Simulation summary

Q: What does HSE06 give for the (001) surface of K4Ge(P2S6)2 in C2/c (ending in KS over 2 S, from the bulk band edges)?
A: The ionization potential is 6.05 eV.

Task: estimate the HSE06 result for the (001) facet of Sr₂GaTaO₆ (strontium gallium tantalate) in I4/m (GaTaO₄ termination above Sr₂O₂, from the bulk band edges).
Answer: ionization potential 7.12 eV

Q: What does r²SCAN give for the (102) facet of PtSe in P4₂/mmc (a half layer of Pt termination above PtSe₂, from the bulk band edges)?
A: The ionization potential is 5.54 eV.

Task: estimate the r²SCAN+rVV10 result for the (100) facet of C₁₀H₈CoN₈O₂ in P-1 (a half layer of O₂H₂ termination above a half layer of H, CNH₂ (out of C₂N₂H₂), a half layer of C, H, CN (out of C₂N₂H₂), a half layer of H, H, a half layer of O₂H₂ and N, from the bulk band edges).
Answer: ionization potential 5.24 eV

Task: estimate the r²SCAN+U result for the (001) facet of F₄MnNa in P2₁/c (F termination above F and NaMn, from the bulk band edges).
Answer: ionization potential 7.19 eV

Q: What does HSE06 give for the (001) facet of Ca₂Fe₇O₁₁ in C2/m (a half layer of O termination above Fe and O, from the bulk band edges)?
A: The ionization potential is 4.60 eV.

Task: estimate the r²SCAN result for the (010) surface of CaTiN2 in Pmmn (ending in CaTiN2 over CaTiN2, from the bulk band edges).
Answer: ionization potential 3.95 eV

Task: estimate the HSE06 result for the (10-2) surface of K2Na2IrO4 in P21/c (ending in K over Na, from the bulk band edges).
Answer: ionization potential 2.90 eV

Q: What does r²SCAN give for the (001) facet of hocartite (Ag₂FeS₄Sn) (a half layer of Ag termination above 2 S, pattern: 1 of 2 that end so, from the bulk band edges)?
A: The ionization potential is 4.80 eV.

Task: estimate the r²SCAN+rVV10 result for the (102) facet of Al₂AuCuTe₄ in I-4 (Te termination above CuAuAl₂Te₃, from the bulk band edges).
Answer: ionization potential 5.02 eV

Task: estimate the HSE06 result for the (010) facet of Ag₂F₅Rh in Cmcm (2 F termination above 2 Ag, from the bulk band edges).
Answer: ionization potential 8.17 eV

Task: estimate the r²SCAN result for the (30-1) facet of AsMg₂P₃Si₂ in C2 (P termination above Mg₂Si₂AsP, from the bulk band edges).
Answer: ionization potential 5.68 eV